Simulation summary

- trigonal gallium aluminum nitride (Ga5AlN6) (space group #157): HSE06@PBE theoretical smallest direct gap 3.337 eV
- tetragonal LiZnPTe4 (space group #82): mBJ theoretical band gap 0.81 eV
- tungsten molybdenum sulfide (WMoS4), ultrathin sheet, isotropic in-plane strain of +1%: HSE06@PBE electron affinity 3.90 eV
- monoclinic Cd3ZnS2Se2 (space group #6), (001) biaxial strain, ε = +1.2%: DFT (PBEsol) mean electron effective mass 0.09 electron masses
- tetragonal cadmium zinc selenide (CdZnSe2) (space group #115): DFT (PBEsol) volume 25.2 Å³ per atom
- Eu2ZnAl3 (space group R-3m): SCAN theoretical band gap 0.00 eV
- monoclinic hafnium tungsten titanium silicide (HfW2TiSi4) (space group #6): PET-OMat-S (machine-learned potential) formation energy -0.37 eV per atom
- cubic lanthanum zinc antimonide (La2Zn3Sb4) (space group #215), under 1 GPa: HSE06 hybrid DFT theoretical band gap 1.38 eV
- hexagonal sodium lithium barium antimonide (NaLiBa2Sb2) (space group #189): PET-OMat-S (machine-learned potential) bulk modulus 28 GPa
- tetragonal Hf2Zr4Ni3Pt3Ge6 (space group #115), applied [100]–[001] shear of +2.25%: DFT (PBEsol) theoretical band gap 0.40 eV
- cubic Sn4Se3S (space group #221), (111) biaxial strain, ε = +1.2%: SevenNet-0 (machine-learned potential) energy relative to the unstrained cell 1.137 meV/atom, mean in-plane stress, positive in tension 0.560 GPa
- monoclinic Ga2Sb2PAs3 (space group #8): DFT (PBEsol) (remark: doubtful) density of states within about 0.2 eV of the Fermi level 0.098 states/eV per atom
- ZrSn2S6 (space group C2/m), -1.5% biaxial strain in the (001) plane: rev-vdW-DF2 hole mass (harmonic mean over directions) 0.989 m_e, energy relative to the unstrained cell 4.853 meV/atom, mean in-plane stress, positive in tension -2.191 GPa
- tetragonal lead titanium tin oxide (Pb2TiSnO6) (space group #123): DFT-LDA (remark: doubtful: it includes the strain energy of another functional's geometry) formation energy -2.11 eV per atom
- trigonal In2GaP2Bi (space group #156), (0001) biaxial strain, ε∥ = -1.5%, ε⊥ = 0: r2SCAN meta-GGA mean distance to the nearest neighbour 2.502 Å, shortest distance from In to its first shell of neighbours 2.555 Å, longest distance from In to its first shell of neighbours 2.889 Å
- manganese selenide (MnSe), ultrathin sheet: DFT-LDA (remark: not the ground state) theoretical band gap 0.00 eV